At the GGA-PBE level, Mg2Cd2Zn2SO5 [Cm] shows a formation energy referenced to the Cmc21 phases of MgCdZnO3 and MgCdZnS3 of 78.58 meV atom⁻¹.